Calculated properties

a Ga dangling bond (backed by two As and one O) near the interface of Al2O3 on cation-terminated In0.5Ga0.5As(001), 0.5 Å into the In0.5Ga0.5As from interface 2, the lower cation-terminated (001) face of In0.5Ga0.5As against Al2O3, total charge 0, reaction: Ga-H + NH3 → Ga-NH2 + H2
functional: r²SCAN+rVV10
remark: one path at one site in one model; not checked against measurements
initial-state energy EIS referenced to the isolated neutral passivated dangling bond and NH₃(g): -0.58 eV
transition-state energy ETS referenced to the isolated neutral passivated dangling bond and NH₃(g): 0.84 eV
final-state energy EFS measured from the neutral passivated site and gas-phase NH₃ at infinite separation: -0.36 eV